{"compound": "B2 TaRu", "method": "vdW-DF-cx", "DOS near E_F (about ±0.2 eV) [states/eV per atom]": 1.495}
{"compound": "VWN2", "space_group": "Imm2, no. 44", "system": "under uniaxial strain of -2% in the [100] direction", "method": "DFT (PBEsol)", "DOS near E_F (about ±0.2 eV) [states/eV per atom]": 0.480, "mean magnitude of the group velocity on the Fermi surface [10⁵ m/s]": 4.298, "energy difference ΔE with respect to the unstrained lattice [meV/atom]": 7.745, "σ (uniaxial, tension positive) [GPa]": -13.66}
{"compound": "hcp Ag", "space_group": "P63/mmc, no. 194", "system": "initial structure: hcp", "method": "DFT (PBE)", "DOS near E_F (about ±0.2 eV) [states/eV per atom]": 0.283, "mean magnitude of the group velocity on the Fermi surface [10⁵ m/s]": 13.52, "polycrystalline shear modulus in the Voigt-Reuss-Hill approximation [GPa]": 28.17, "Young's modulus (Voigt–Reuss–Hill average) [GPa]": 76.60, "ΔE vs. FCC [meV/atom]": 4.25, "VRH Poisson's ratio": 0.360, "measured": "Ag (Fm-3m): shear modulus = 28 GPa (single crystal), Young's modulus = 75.8 GPa (298 K); Ag (fcc, Fm-3m): Poisson's ratio = 0.37 (298 K)"}
{"compound": "MoPt", "space_group": "P4/mmm, no. 123", "system": "at the lattice parameters of CoPt", "method": "AM05", "DOS near E_F (about ±0.2 eV) [states/eV per atom]": 1.084, "mean magnitude of the group velocity on the Fermi surface [10⁵ m/s]": 4.286}
{"compound": "SnSiGe2", "space_group": "R3m", "system": "+1% biaxial strain in the (10-10) plane", "method": "DFT (PBEsol)", "DOS near E_F (about ±0.2 eV) [states/eV per atom]": 0.066, "energy difference ΔE with respect to the unstrained lattice [meV/atom]": 1.881, "avg. in-plane stress (+ = tension) [GPa]": 1.253}
{"compound": "MgRuP2", "space_group": "R3m, no. 160", "system": "at the lattice parameters of CdRuP2", "method": "rSCAN", "remark": "doubtful: the average over energy may be far from the value at the Fermi level itself, and can even change the other way", "DOS near E_F (about ±0.2 eV) [states/eV per atom]": 0.826}
{"compound": "Cu3Au-type Pt3Zn", "method": "r2SCAN meta-GGA", "DOS near E_F (about ±0.2 eV) [states/eV per atom]": 0.839, "mean magnitude of the group velocity on the Fermi surface [10⁵ m/s]": 4.606}
{"compound": "Ti3Hf2C2N3", "space_group": "I4/mmm, no. 139", "system": "+1.6% biaxial strain parallel to (001)", "method": "LAK", "DOS near E_F (about ±0.2 eV) [states/eV per atom]": 0.356, "energy difference ΔE with respect to the unstrained lattice [meV/atom]": 9.160, "avg. in-plane stress (+ = tension) [GPa]": 8.561}
{"compound": "ordered WS1.5Se0.5", "space_group": "P3m1, no. 156", "method": "vdW-DF-cx", "DOS near E_F (about ±0.2 eV) [states/eV per atom]": 0.320}
{"compound": "TiNiAl2", "space_group": "I4/mmm", "method": "r2SCAN meta-GGA", "DOS near E_F (about ±0.2 eV) [states/eV per atom]": 0.639, "mean magnitude of the group velocity on the Fermi surface [10⁵ m/s]": 3.190, "spin polarization ratio near the Fermi energy [%]": 47.79, "maximum site-projected spin moment [μ_B]": 1.183}
{"compound": "TiRuNiPt", "space_group": "P4mm, no. 99", "method": "RPBE", "DOS near E_F (about ±0.2 eV) [states/eV per atom]": 1.068, "mean magnitude of the group velocity on the Fermi surface [10⁵ m/s]": 2.142}
{"compound": "Sn7Si3", "space_group": "Imm2", "system": "-1% biaxial strain in the (001) plane", "method": "r²SCAN+SOC", "DOS near E_F (about ±0.2 eV) [states/eV per atom]": 0.472}
{"compound": "La2CuAl", "space_group": "P4/mmm", "method": "DFT (PBEsol)", "DOS near E_F (about ±0.2 eV) [states/eV per atom]": 0.879, "mean magnitude of the group velocity on the Fermi surface [10⁵ m/s]": 3.201}
{"compound": "SnPbSSe", "space_group": "P3m1, no. 156", "system": "at the lattice parameters of ZnPbSSe", "method": "rev-vdW-DF2", "DOS near E_F (about ±0.2 eV) [states/eV per atom]": 0.209, "mean magnitude of the group velocity on the Fermi surface [10⁵ m/s]": 3.641}
{"compound": "SbPbS2", "space_group": "P63/mmc", "method": "DFT-LDA", "remark": "doubtful", "DOS near E_F (about ±0.2 eV) [states/eV per atom]": 0.331}
{"compound": "Sn3CGe2", "space_group": "P3m1, no. 156", "method": "DFT (PBE)", "remark": "doubtful", "DOS near E_F (about ±0.2 eV) [states/eV per atom]": 0.126}